According to GLLB-SC, InP has a conduction-band effective mass of 0.08 mₑ. Experiment gives it an electron mass of 0.08 m_e (300 K). According to GGA-PBEsol, tetragonal Al5Cu in P4/mmm has a volume of 15 Å³/atom. According to GLLB-SC, hexagonal CdS in P63mc has a calculated bandgap of 2.4 eV. In the lab, CdS (wurtzite, zincblende) shows a band gap of 2.42 eV (300 K, direct). According to GGA-PBE, CdZnSSe in R3m has a conduction-band effective mass of 0.11 mₑ.